Simulation summary

LaSi<sub>2</sub> in I4<sub>1</sub>/amd, no. 141, Si vacancy defect / DFT (r2SCAN) / point-defect relaxation volume from a 216-site supercell calculation: -5.5 Å^3 / vacancy-to-nearest-Si distance: 2.27 Å
c-Si, Cl interstitial, in the lowest form on its migration path / DFT (r2SCAN) (remark: this method missed its lab check) / relaxation volume in charge state +1 with the Fermi level at the valence band maximum: 21.1 Å^3 / relaxation volume (charge state +1, electron reservoir at the CBM): 18.3 Å^3